Simulation summary

We ran r2SCAN+rVV10 on the removal of one surface atom as H2O(g) on HF-dosed m-HfO2(-111), initially clean, at an uptake of 5.3 HF nm⁻² (surface area of 1.31 nm² per cell) (remark: not checked against measurements; a rebuilt layer, which a real surface needn't reach; an upper bound) and found that its energy of removal at the most favourable site found, using surface ligands where any are needed is 1.42 eV. We ran PBEsol ΔSCF on r2SCAN+rVV10 geometries on an S atom (in C2H5S; bonded to C, and to Ga of the surface) of reacted EtSH (split into C2H5S (on Ga) and H (on N)) on clean GaN(10-10) surface (surface coverage 1.01 nm⁻²) (remark: its lab check passed, but had no case like this; other products may be lower) and found that its EB(S 2p3/2) (adsorbate-free surface E_vac = 0, calibrated to one experimental line) is 166.64 eV. We ran r2SCAN+rVV10 on TiO2 (anatase, 8 f.u.) with Ti partially replaced by 2 Ga and 1 W (lowest in energy of the configurations sampled, Cm structure relaxed to zero stress, undistorted anatase axes a ≤ b) (remark: this method missed its lab check) and found that its wavenumber of the soft transverse optical phonon polarised along a is 158 cm⁻¹, its b-axis soft-mode frequency is 143 cm⁻¹, its c-axis soft-mode frequency is 322 cm⁻¹, its soft-mode fraction of the ionic dielectric constant along a is 0.12, its relative weight of the soft mode in the phonon part of the permittivity (E ∥ b) is 0.13 and its soft-mode dielectric strength normalised to the sum over all polar phonons (E ∥ c) is 0.40. We ran a collision-limit estimate on ωB97M(2)//PBE0-D3(BJ) on the gas-phase reaction PMe2(nPr) → PMe2 + nPr (remark: not checked against measurements) and found that its log10 of an upper bound on the high-pressure rate constant in s⁻¹ at 200 °C is -14.0, its log10 of an upper bound on the high-pressure rate constant in s⁻¹ at 300 °C is -8.0 and its log10 of an upper bound on the high-pressure rate constant in s⁻¹ at 400 °C is -3.9. We ran RPBE on O migration by the interstitial mechanism in alpha-Ti [P63/mmc] (path: the lowest for long-range travel) (remark: the same calculation in PBEsol missed its lab check) and found that its minimum eigenvalue of ΔPij = Pij(saddle) − ⟨Pij(ground state)⟩, averaged over orientations, P being the elastic dipole tensor (positive for expansion) is 2.7 eV, its second-largest eigenvalue of the migration dipole tensor P_sad − ⟨Pgs⟩, ground state averaged over its orientations, positive sign for dilation is 4.2 eV and its largest eigenvalue of ΔPij = Pij(saddle) − ⟨Pij(ground state)⟩ averaged over orientations (positive for lattice expansion) is 4.9 eV. When a short-circuited Zr(0001)/wurtzite Al0.75Sc0.25N(0001)/Zr(0001) capacitor (8 cation planes thick, ordered alloy with zigzag chains of the rarer cation, hcp Zr strained to fit the film, single domain, at the interface that the polarization points toward) is calculated with r2SCAN+rVV10 (remark: not checked against measurements; an interface reacted), the area-normalised count of contacts from film scandium to electrode zirconium is 8.4 per nm², the shortest contact distance between film Sc and electrode Zr atoms is 3.11 Å and the average Sc–Zr contact length (Sc in the film, Zr in the electrode) is 3.21 Å. We ran r2SCAN meta-GGA on an O atom (bonded to 1 In and 2 Zn at 1.89 to 2.11 Å) in amorphous InGaZnO4 (defect-free, quenched sample 4) (remark: such values missed their lab check; a learned potential made the glass) and found that its nuclear quadrupole coupling constant C_Q of ¹⁷O is 4.80 MHz and its quadrupole asymmetry parameter η is 0.32. When one CO2 molecule in densified glassy SiO2 (static structure, most stable location in one simulation box, center-to-nearest-atom distance in undisturbed glass: 2.53 Å, shortest contact: C···O 2.66 Å) is calculated with r2SCAN+rVV10 (remark: the glass is a bond-switching model), the 7th highest guest harmonic frequency in the frozen-host approximation is 150 cm⁻¹, the 8th highest guest harmonic frequency in the frozen-host approximation is 130 cm⁻¹ and the 9th highest guest harmonic frequency in the frozen-host approximation is 60 cm⁻¹. We ran a mean-field microkinetic model on RPBE//rev-vdW-DF2 (worse than guessing on published processes) on a thermal ALD recipe for Ru on Ru(0001) (pulse order: (EtCp)Ru(DMPD), NH3) (doses: 10 Pa for 2 s then 100 Pa for 10 s, with 5 s purges, dmpd: 2,4-dimethylpentadienyl) (remark: this model missed its lab check; the model has no sink for the precursor's carbon, so any that stays limits growth; no growth of Ru; that may be false, as this functional puts deposition too far uphill) and found that its net number of Ru atoms deposited per unit area per cycle at 100 °C is 0.00 atoms/nm², its net number of Ru atoms deposited per unit area per cycle at 200 °C is 0.00 atoms/nm², its net number of Ru atoms deposited per unit area per cycle at 300 °C is 0.00 atoms/nm² and its net number of Ru atoms deposited per unit area per cycle at 400 °C is 0.00 atoms/nm². When the reaction Mo((CH3)3CN)2(N(CH3)2)2* → Mo((CH3)3CN)(N(CH3)2)2* + (CH3)3CN* on Si-terminated tetragonal MoSi2(112) is calculated with rev-vdW-DF2 (remark: this method puts whole depositions too far uphill), the ΔE_rxn (species adsorbed separately) is -1.83 eV. When the polar dissociation of an isolated AlH(NH2) molecule to AlH⁺ and NH2⁻ by electron impact is calculated with B2GP-PLYP-D3(BJ)//ωB97X-D3(BJ) (remark: not checked against measurements), the thermochemical threshold at 0 K is 10.56 eV. When CH3 adsorbed on Cu(111) (in-plane cell area 0.9 nm²) is calculated with RPBE//rev-vdW-DF2, the ΔE_ads per adsorbate (mean, 8.9 nm^-2, negative = exothermic) is -0.85 eV and the ΔE_ads per adsorbate (mean, 10.0 nm^-2, negative = exothermic) is -0.74 eV. When the reaction Ru(EtCp)(dmpd) → Ru(EtCp)* + dmpd* (Ru(EtCp)(dmpd) = (2,4-dimethylpentadienyl)(ethylcyclopentadienyl)ruthenium) on bare Mo(110) (1.12 nm² cell) is calculated with optB88-vdW//r2SCAN+rVV10 (remark: not checked against measurements), the reaction energy from the separated reactants to the adsorbed products is -4.82 eV. We ran LC-ωPBE-D3(BJ)/SMD//B3LYP-D4 with no outer waters on the aqueous conversion of [Zr(O2)2(H2O)4] (distorted dodecahedral, singlet, ligand bound by 4 O) to [Zr(HO2)(O2)(OH)(H2O)3] (dodecahedral, singlet, ligand bound by 3 O and 1 OH, protonated at coordinated O) (balanced by liquid water; ligand, in any protonation state: peroxide) (remark: not checked against measurements) and found that its standard ΔG at 25 °C is 1.3 kJ mol⁻¹. We ran rev-vdW-DF2 on InMe3 adsorbed on TiN(111), with a full layer of O in the places of the next N, and H on one O in three (undissociated, 1.08 molecules/nm²) (remark: not checked against measurements; an idealized termination) and found that its adsorbate binding energy Eb (more negative = stronger binding) is -1.04 eV. When Ta((CH3)3CN)(HN(CH3)2)(N(CH3)2)2N adsorbed on N-terminated ε-TaN(10-11) is calculated with r2SCAN+rVV10//rev-vdW-DF2 (remark: the same calculation in rev-vdW-DF2 missed its lab check), the formation energy relative to Ta(s), CH4(g), NH3(g) and H2(g) is 3.35 eV. When polar orthorhombic (Pca21) ZrO2 with Sc on 6.25% of the cation sites and compensating vacancies on 1.56% of the O sites ((001) film at 0% biaxial strain, one quasi-random Zr30Sc2O63 cell, uniform polarization reversal with the polar and spacer layers swapping roles) is calculated with DFT (PBEsol) (remark: the same calculation in r2SCAN+rVV10 missed its lab check; real films switch at far lower fields), the intrinsic switching field from the maximum slope of the energy path, forward is 8.1 MV/cm and the intrinsic Ec from the steepest slope of the path (backward) is 6.6 MV/cm. We ran r2SCAN+rVV10 on the reaction As-Se + H2O → As-OH + H-Se of one molecule with one As-Se bond in As2Se3 in non-crystalline form (single 2.52 Å bond picked for low TS energy, attacked As 3-fold coordinated by Se, leaving Se 2-fold coordinated by As, bond angle at that Se 87°) (remark: this method missed its lab check on reaction energies; a learned potential made the glass; includes a lasting rearrangement of the glass) and found that its reaction energy relative to the gas-phase molecule and the pristine glass (negative = exothermic) is 0.23 eV. When the reaction Si-H* + SiH3(NSi2H6) → Si-SiH3* + disilazane (ligand exchange on a hydrogen-ended surface) on (2×1) dimer reconstruction of silicon (100) bearing one chemisorbed hydrogen atom on each dimer atom (in-plane supercell area of 1.18 nm²) is calculated with r2SCAN+rVV10, the length of the new Si-Si bond in the product is 2.33 Å. When MeOH adsorbed on β-Si3N4(0001) with 6.0 F and 6.0 NH per nm² (undissociated, 0.67 molecules/nm²) is calculated with ωB97M-V//r2SCAN+rVV10 (remark: not checked against measurements), the adsorbate binding energy Eb (more negative = stronger binding) is -0.52 eV. When an adatom of Ti on free-standing monolayer phosphorene is calculated with HSE06 hybrid DFT (remark: the same atoms are lower as another defect; not checked against measurements), the formation energy in the 0 charge state from hcp Ti is 1.40 eV. We ran HSE06 hybrid DFT on a Si vacancy near the interface of SiO2 on the polar faces of 4H-SiC (1.3 Å into the 4H-SiC from interface 2, the C face, (000-1), of 4H-SiC against SiO2, at a site bonded to 4 C) (remark: one site in one model; a metastable level; the defect moves or rebonds away from this site; this method missed its lab check) and found that its defect level (0/-1) above EV of a-SiO2 is 4.85 eV and its (0/-1) charge transition level below the CBM of amorphous SiO2 is 2.63 eV. When (Zn, Zr)-codoped w-AlN with Zn on 8.33% and Zr on 8.33% of cation sites ((0001) film, -2% biaxial strain, one Al40Zn4Zr4N48 SQS) is calculated with r2SCAN+rVV10 (remark: not checked against measurements), the ε⊥(0) relative to c at fixed strain is 8.61 and the static dielectric tensor component ε33 at fixed strain is 11.12. When an AbA CaC-stacked van der Waals heterostructure of monolayer WSSe (S-W-Se, S side down) on monolayer MoSe2 (stacking sequence read from the bottom up, capital letters denote anions, lattice-matched by strain) is calculated with rev-vdW-DF2 (remark: not checked against measurements; sensitive to the choice of valence shells), the stacking energy relative to AbA BcB is 6.18 meV per unit cell and the vertical separation between the closest atomic planes of neighboring layers is 3.108 Å. When t-phase Hf0.5Zr0.5O2 (P42/nmc) with 6.25% Ca (cation-site basis) and 3.12% compensating O vacancies (O-site basis) (lattice-matched to the polar phase's (111) plane under -2% biaxial strain, own minimum-energy orientation, cation disorder from a single Hf15Zr15Ca2O62 SQS) is calculated with r2SCAN+rVV10 (remark: the tetragonal cell is distorted, and is tetragonal only on average), the mean Z* of Ca is 2.54 e, the mean Z* of Hf is 5.24 e, the mean Z* of Zr is 5.26 e and the mean Z* of O is -2.62 e. We ran LAK ΔSCF on r2SCAN geometries on a Ga atom (neighbours O at 1.81, 1.84, 1.86 and 1.91 Å; nearest metal Ga at 2.71 Å; 3.41 Å from the defect) at an O vacancy (charge +2; the missing O was bonded to 1 In and 2 Ga; nearest metals Ga at 2.1 Å, In at 2.1 Å, Ga at 2.2 Å, Ga at 2.6 Å and Ga at 3.4 Å) in amorphous indium-gallium oxide (1:2 In:Ga) (remark: not checked against measurements; a learned potential made the glass; includes a lasting rearrangement of the glass; without the cell's charged background, about 0.2 eV higher per unit of positive charge) and found that its Ga 2p binding energy relative to the average for gallium in the defect-free film is 0.42 eV. When the aqueous equilibrium [Zn(H2O)6]²⁺ + H2PO2⁻ ⇌ [Zn(H2PO2)(H2O)5]⁺ + H2O (ligand, in any protonation state: hypophosphite) is calculated with ωB97M-V/SMD//B3LYP-D4 with 12 explicit outer waters plus a DLPNO-CCSD(T) correction found without them (remark: the same calculation in ωB97M-V/SMD missed its lab check; the method's mean absolute error on like measurements is 2.3 log units), the binding constant expressed as log10 K at 25 °C is 1.8. When the gas-phase protolysis Ru(EtCp)(dmpd) + CH3OH → Ru(CH3O)(EtCp) + Hdmpd (Hdmpd: 2,4-dimethyl-1,3-pentadiene, dmpd: 2,4-dimethylpentadienyl) is calculated with ωB97M-V//ωB97X-D3(BJ) (remark: this method missed its lab check on transition metals' reaction enthalpies), the enthalpy change from reactants to products at 298 K is 172.2 kJ mol⁻¹, the ΔrG(100 °C, 1 bar) is 147.8 kJ mol⁻¹, the ΔrG(200 °C, 1 bar) is 142.1 kJ mol⁻¹, the ΔrG(300 °C, 1 bar) is 136.6 kJ mol⁻¹ and the ΔrG(400 °C, 1 bar) is 131.2 kJ mol⁻¹. When gaseous AlCl (name: aluminium monochloride) is calculated with CCSD(T)//ωB97X-D3(BJ), the ionization energy without geometry relaxation is 9.36 eV and the adiabatic IP is 9.25 eV. When the gas-phase dissociative electron attachment e⁻ + S(OH)(OEt) → S(OEt)⁻ + OH is calculated with ωB97M-V//ωB97X-D3(BJ) (remark: not checked against measurements), the thermochemical threshold at 0 K is 1.48 eV. When the bond scission of adsorbed CH3CO that gives CH3C* and O* on platinum (111) is calculated with harmonic transition-state theory on optB88-vdW//rev-vdW-DF2 (remark: the same calculation in rev-vdW-DF2 missed its lab check on barriers), the log10(kf/s⁻¹) at 200 °C is -9.6, the log10(kf/s⁻¹) at 300 °C is -5.8, the log10(kf/s⁻¹) at 400 °C is -3.1 and the log10 of the reverse rate constant in s⁻¹ at 300 °C, per site at unit coverages is -1.8. When gaseous Ru(chd)(CO)2 (name: dicarbonyl(1,3-cyclohexadiene)ruthenium) is calculated with binary-encounter-Bethe (BEB) theory on Hartree-Fock orbitals with an ωB97M-V threshold (remark: not checked against measurements; Hartree-Fock's electronic state may differ from DFT's), the σ_max (total electron-impact ionization) is 24.0 Å² and the electron energy at the peak of the ionisation cross section is 80 eV.